formula; case; method; remark; quadrupole coupling C_Q of ¹⁷O [MHz]; field-gradient asymmetry η
low-density a-InGaZnO4 (ρ = 5.24 g/cm³); "O atom (neighbours Ga at 1.84 Å (which has 4 O), Zn at 1.88 Å (3 O), In at 2.15 Å (5 O); 2.98 Å from the defect) at an O vacancy (charge +2; the missing O was bonded to 1 In, 1 Ga and 1 Zn; nearest metals In at 2.2 Å, Zn at 2.2 Å, Ga at 2.8 Å, Zn at 3.1 Å and In at 3.5 Å)"; HSE06 on r2SCAN geometries; "such values missed their lab check; a learned potential made the glass; includes a lasting rearrangement of the glass"; 6.05; 0.33